Calculated properties

Task: estimate the r2SCAN+rVV10 result for hexagonal PtSn(10-10)/tetragonal SrMoO4(001).
Answer: shortest distance across 2.29 Å and interface dipole 0.78 eV